Calculated properties

Calculations on WFePt₂ (P4/mmm, no. 123) with DFT (PBEsol) yield a calculated band gap of 0.00 eV. With LDA+SOC, we obtain for 1T-NbS₂ a calculated band gap of 0.00 eV. As measured, NbS2 (2H, P63/mmc) has a band gap of 0 eV (a metal, no gap).